r2SCAN gives Ge3Ir3Sr in I4/mmm, #139 a magnetic moment of 0.0 μB/atom.
r2SCAN predicts that AlIn2Pt2 in P-3m1, #164 has a magnetic moment of 0.0 μB/atom.
r2SCAN+rVV10 gives Al5BeGe2Ir8K2 in I4/mmm, #139 a magnetic moment of 0.0 μB/atom.
r2SCAN gives AcBiCr15O64Sr15 in P-4, #81 a magnetic moment of 0.0 μB/atom.
r2SCAN+rVV10 gives AlSiSr2 in R3m, #160 a magnetic moment of 0.2 μB/atom.
r2SCAN predicts that N16SnZr11 in Pm, #6 has a magnetic moment of 0.0 μB/atom.
r2SCAN0 gives Mg15O32ScSi7Tl in Cm, #8 a magnetic moment of 0.0 μB/atom.
r2SCAN predicts that InAl(BO3)2 in R32 has a magnetic moment of 0.0 μB/atom.
HSE06 predicts that Ga2IrZn in P4_2/mnm, #136 has a magnetic moment of 0.0 μB/atom.
HSE06 gives F9O6Rb5Ti4 in Cm, #8 a magnetic moment of 0.0 μB/atom.
r2SCAN+rVV10 predicts that BiAlS3 in C2/m has a magnetic moment of 0.0 μB/atom.
r2SCAN gives NdO4Ta in P2_1, #4 (remark: 4f moments left out) a magnetic moment of 0.0 μB/atom.
PBEsol gives Ge2KLiS6Y2 in P2_1/m, #11 a magnetic moment of 0.0 μB/atom.
r2SCAN+rVV10 predicts that ZnNiBr4 in Cmcm has a magnetic moment of 0.0 μB/atom.
HSEsol gives Ag7Bi8Br48Cs16In in I4/m, #87 a magnetic moment of 0.0 μB/atom.
HSE06 predicts that B2CaO6Sr2 in C2/m, #12 has a magnetic moment of 0.0 μB/atom.